Compound; Symmetry; System; Functional; Remark; Result
quartz (silica); P3221; B_Si defect, charge 0, spin 1/2, about C1 symmetry, nucleus: O with 2 Si at 1.60 to 1.62 Å, 2.59 Å from the atom with the most spin; r2SCAN on HSE06 geometries; -; "¹⁷O quadrupole coupling constant -4.99 MHz; Voronoi atomic spin population ρ 0.058 electrons"
monoclinic HfO2; P21/c; Mg on Hf's site, charge -1, spin 1/2, about C1 symmetry, nucleus: O with 3 Hf at 2.03 to 2.16 Å, 2.82 Å from the atom with the most spin; r2SCAN on HSE06 geometries; this charge is never the stable one; "¹⁷O quadrupole coupling constant -1.11 MHz; Voronoi atomic spin population ρ 0.049 electrons"
InGaZnO4; P2/m; Ag on Ga's site, Ga and Zn ordered in rows, charge -1, spin 1/2, about Cs symmetry, nucleus: O with 1 Ga at 1.90 Å, 2 Zn at 2.02 Å and 1 Ag at 2.15 Å, 2.15 Å from the atom with the most spin; HSE; the sign means little, as η is near 1; "¹⁷O quadrupole coupling constant 1.54 MHz; η_Q 0.94"